Crystal  Case  Theory  Remark  Result
SiGe (F-43m) with O replacing 3.12% of the Si atoms (7.3×10²⁰ cm⁻³)  neutral dopants periodically arranged in the ordered alloy, cell fixed to the undoped r2SCAN one, site point group 3m  DFT (r2SCAN)  not checked against measurements; another form is close in energy, and other methods may prefer it  mean O nearest-neighbour bond length 2.287 Å; shortest bond length around O 2.048 Å; longest O nearest-neighbor bond length 3.004 Å; O off-center displacement 0.70 Å; mean undoped-host bond length at the substitution site 2.402 Å; mean lattice strain Δa/a on cell relaxation -0.326 %
4H-SiC:O (P63mc, [O] = 3.0×10²¹ cm⁻³, 6.25% of C sites)  periodic array of neutral dopants, site beside 4 Si (hexagonal), at the undoped r2SCAN lattice, site symmetry m  DFT (r2SCAN)  not checked against measurements; the structure may be peculiar to so small a cell; another form is close in energy, and other methods may prefer it  mean O nearest-neighbour bond length 2.160 Å; shortest bond length around O 1.711 Å; longest O nearest-neighbor bond length 2.577 Å; O off-center displacement 0.30 Å; mean undoped-host bond length at the substitution site 1.886 Å; mean lattice strain Δa/a on cell relaxation 0.384 %
Ge (Fd-3m) with O on 1.56% of the Ge sites (6.8×10²⁰ cm⁻³)  periodic array of neutral dopants, at the undoped r2SCAN lattice, site symmetry mm2  DFT (r2SCAN)  not checked against measurements; another form is close in energy, and other methods may prefer it  mean O nearest-neighbour bond length 2.401 Å; shortest bond length around O 1.857 Å; longest O nearest-neighbor bond length 2.946 Å; O off-center displacement 0.96 Å; mean undoped-host bond length at the substitution site 2.458 Å; theoretical band gap change due to dopant-induced lattice strain alone 0.027 eV